Calculated properties

amorphous SiO2 with 1.4 free OH per nm², etch step (*O)2Si(OH)2 + H2O(g) → (*O)Si(OH)3 + *OH (H2O breaking the Si-O back bond; once the site has reacted with 1 H2O), at the Si that starts bonded to O at 1.61, O at 1.63, O at 1.63 and O at 1.64 Å, whose 1.61 Å bond breaks, 1.45 nm² cell / r²SCAN+rVV10 (remark: one patch of a glass that a learned potential made; one site of one small amorphous model; the surface is metastable, as it has a lower form; charges from the smooth valence density) / sum of the Bader charges of the atoms from the gas phase (products adsorbed) -0.14 e
fluorinated α-Al2O3(0001) with 5.1 terminal and 5.1 bridging F per nm², etch step *AlF2 + HCl(g) → *AlF2-Cl + H (on 1 O) (HCl splitting its H-Cl bond), 1.37 nm² supercell / r²SCAN+rVV10 (remark: charges from the smooth valence density) / combined Bader charge at the saddle point of the atoms originally in the gas phase -0.07 e / sum of the Bader charges of the atoms from the gas phase (products adsorbed) -0.06 e